Task: estimate the DFT-r2SCAN result for a Zn atom (bonded to 4 O; 3.80 Å from the defect) at an O vacancy holding one H (charge +1; as H on metal; the missing O was bonded to 1 In, 1 Ga and 2 Zn; nearest metals Ga at 1.8 Å, Zn at 2.0 Å, In at 2.5 Å, Zn at 2.6 Å and Ga at 3.2 Å) in amorphous multicomponent oxide with In, Ga and Zn cations in a mole ratio of 1:1:4 (remark: not checked against measurements; a learned potential made the glass; without the cell's charged background, about 0.2 eV higher per unit of positive charge; with the core hole its sign may differ).
Answer: initial-state contribution to the Zn 1s binding energy shift from the average over Zn atoms in the defect-free film 0.21 eV and defect-induced initial-state shift in the Zn 1s binding energy of the same atom 0.00 eV

Task: estimate the HSE06 on r2SCAN+rVV10 geometries result for a parallel bilayer of GaSe-type AlSe in AbbA BccB stacking (sites lettered from the bottom, anions in capitals) (remark: not checked against measurements).
Answer: atom-averaged electrostatic potential of the upper layer minus that of the lower layer 0.9 mV

Task: estimate the DFT-HSE06 result for Zn replacing Si near the interface of an amorphous SiO$_{2}$ layer on amorphous InGaZnO$_{4}$ (site in the amorphous SiO$_{2}$ film, 2.1 Å off interface 2, CN = 4 (O)) (remark: one site in one model; a metastable level; includes a wider rearrangement of the stack; not converged with the cell's size; this method missed its lab check; includes rebonding).
Answer: Franck–Condon (vertical) transition level from charge -1 to -2, above E$_{v}$ of a-InGaZnO$_{4}$ 3.66 eV, E$_{rel}$ (q: -1 → -2, after the vertical transition) 1.83 eV, Franck–Condon (vertical) transition level from charge -2 to -1, above E$_{v}$ of a-InGaZnO$_{4}$ 0.41 eV, E$_{rel}$ (q: -2 → -1, after the vertical transition) 1.42 eV and ΔQ between the relaxed geometries of charge states -1 and -2 11.2 amu^½ Å

Task: estimate the rev-vdW-DF2 result for the band of the O-H stretch of OH bonded to Hf (mixed with the O-H stretch of OH bonded to Hf and In; one mode per cell) at the reacting site after the step Hf-O-H* + InMe3 → Hf-O-InMe2* + CH4 (earlier: HfCl4 binds at O-H and loses Cl as HCl, then H2O replaces the grafted group's Cl with OH, releasing HCl (three times)) on (101) surface of α-cristobalite SiO$_{2}$ with 4.9 Q³ silanols/nm² (cell area 1.6 nm²) (remark: not checked against measurements; the product may have lower forms).
Answer: I$_{IR}$ per cell (E ⊥ surface) 33 km/mol

Q: What does r2SCAN+rVV10 give for isolated Cd atom on substrate-free single-layer h-BN with a 21.8° misorientation tilt boundary of pentagons and heptagons having homonuclear N-N bonds (remark: this method missed its lab check)?
A: The E$_{b}$ at the lowest-energy site, relative to the free atom (positive = bound) is 0.23 eV, the energy at the penetration transition state, referenced to the free atom is 4.83 eV, the relative energy of the deepest site (zero: Cd atom in its bulk) is 1.10 eV, the energy at the through-sheet saddle point with respect to bulk cadmium is 6.16 eV, the energy of the lowest-energy site referenced to the adatom on the pristine sheet is -0.06 eV and the energy relative to an adatom on the pristine sheet at the transition state for passing through is 5.00 eV.

Q: What does PBEsol on HSE06 geometries give for the point defect Ir$_{\mathrm{Al}}$ in w-AlN (charge -1, spin 3/2, about C3v symmetry, nucleus: Al with 4 N at 1.85 to 1.90 Å, 3.2 Å from the atom with the most spin, mean of 3 alike) (remark: the isotropic part lacks core polarization)?
A: The isotropic ²⁷Al HFCC is 3.32 MHz and the b(²⁷Al) = (A$_{∥}$ − A$_{iso}$)/2 is 0.48 MHz.

Task: estimate the optB88-vdW//rev-vdW-DF2 result for the step HCOOH* → COOH* + H* on TMM-precovered Ru(10-15) (2.2 TMM/nm²) (1.35 nm² cell, tmm: trimethylenemethane) (remark: the same calculation in rev-vdW-DF2 missed its lab check on clean surfaces' barriers; the layer rearranges into a lower form than its reference; an adsorbed state may be short-lived; the layer has a lower arrangement that the search missed; the barrier may be too high, as the path starts above the reactants' lowest state; counts from the reactant's rearranged layer; the top may be too high, as its layer is in a higher form than the reactant's; the search may have missed a lower arrangement of the layer).
Answer: forward activation barrier from the adsorbed reactant 0.61 eV

Task: estimate the r2SCAN ΔSCF on r2SCAN+rVV10 geometries result for a Cl atom (in ClH2Si; bonded to Si; accepting 2 H bonds from N) of the adsorbed product of the step N-H* + SiH2Cl2 → N-SiH2Cl* + HCl on NH/TiN(111) (1 ML, bulk-continuation N sites) (adsorbed at an areal density of 1.08/nm²) (remark: its lab check passed, but had no case like this; an idealized termination; the product may have lower forms; the hole is probably overscreened in this small cell).
Answer: binding energy of the Cl 2p3/2 photoemission line (zero at the Fermi level, calibrated using one measured line) 200.40 eV